Calculated properties

## Ni2AlSi (space group P4/mmm)
r²SCAN results
formation enthalpy: -0.54 eV/atom

## LiBiO2(OH)2 (space group P21/c, #14)
r2SCAN+rVV10 results
net magnetization: 0.00 μB per atom

## diiron arsenide (Fe2As) (space group P4/nmm, #129)
r2SCAN+rVV10 results
density: 7.49 g cm⁻³
atomization energy per atom: 4.35 eV/atom
electronic DOS g(E_F): 0.443 per eV per atom

## ScFe4Al8 (space group I4/mmm)
r²SCAN results
V/N: 14.1 A^3/atom

## Ba3Ru2P4 (space group Fdd2, #43)
r²SCAN results
formation enthalpy: -0.86 eV/atom

## fluorite-type strontium bromide
r²SCAN results
shear modulus: 11 GPa
Young modulus: 30 GPa

## GdGaO2 (space group C2/m)
r²SCAN results
density: 6.65 g cm⁻³
decomposition energy (negative if stable): 64 meV/atom
atomization energy per atom: 5.86 eV/atom
electronic DOS g(E_F): 0.03 per eV per atom

## InAl4As5 (space group C2, #5)
r2SCAN+rVV10 results
V/N: 23.7 A^3/atom

## Ga4BiAs3 (space group P-43m)
r2SCAN+rVV10 results
density: 6.02 g cm⁻³
decomposition energy (negative if stable): 57 meV/atom
atomization energy per atom: 3.26 eV/atom
electronic DOS g(E_F): 0.00 per eV per atom

## Y2Ni2S5 (space group P42/m, #84)
r2SCAN+rVV10 results
density: 4.39 g cm⁻³
decomposition energy (negative if stable): 132 meV/atom
atomization energy per atom: 5.21 eV/atom

## Pa2AsS (space group R-3m, #166)
r²SCAN results
V/N: 22.4 A^3/atom

## MgPtMoO6 (space group P-1, #2)
r2SCAN+rVV10 results
formation enthalpy: -1.89 eV/atom

## CuHgPCl (space group C2/m)
r2SCAN+rVV10 results
formation enthalpy: -0.31 eV/atom

## Nb2PdSn2 (space group Pbcm, #57)
GGA-PBEsol results
V/N: 19.1 A^3/atom

## Mn3InGaAs4 (space group R3m, #160)
r2SCAN+rVV10 results
maximum local magnetic moment: 4.13 μB
saturation magnetization: 0.00 T
modulus of the electron spin polarization P(E_F): 0.00 %
ferromagnetic stabilization energy relative to the lowest competing magnetic order: -14 meV per magnetic atom

## Ca2SnS4 (space group P2/m, #10)
r2SCAN+rVV10 results
V/N: 22.5 A^3/atom